First-principles data

- hexagonal wurtzite AlN(0001) slab between the Ti-terminated (111) surfaces of two TiN electrodes shorted together, 8 cation monolayers, single-domain state, abrupt contacts to rs-TiN strained onto the film: r2SCAN+rVV10 (remark: this method missed its lab check; sensitive to spin; includes any change in the interface's bonding) change in the electron barrier on polarization switching (pointing away from the electrode minus toward it) -0.37 eV, change in the electron barrier on polarization switching (pointing away from the electrode minus toward it, scaled to a thick film) -0.37 eV, effective screening length -0.012 Å